First-principles data

We ran r²SCAN+rVV10 on the (110) surface of B20 CoSi [P213] (no spin) and found that its specific surface energy is 2.48 J/m^2.

When GaAg2 (30-32) [P-62m] is calculated with r²SCAN, the specific surface energy is 0.83 J/m^2.

When Y2Ca3Ge5 (0 1 0) [Cmcm] is calculated with r²SCAN, the specific surface energy is 0.53 J/m^2.

We ran r²SCAN on RuTeSe (1 0 0) [Pbca] and found that its specific surface energy is 0.98 J/m^2.

We ran r²SCAN+D4 on the (10-11) surface of CuTe [R-3m] and found that its specific surface energy is 0.31 J/m^2.

We ran r²SCAN on AlAg3O4 (2 1 0) [P-43n] and found that its specific surface energy is 0.81 J/m^2.

We ran r²SCAN+D3 on ZrSb3 (0 0 1) [P2_1/m] and found that its specific surface energy is 0.26 J/m^2.

When W3TeSe5 (2 0 1) [Cm] is calculated with r²SCAN+rVV10 (remark: may be polar), the specific surface energy is 1.02 J/m^2.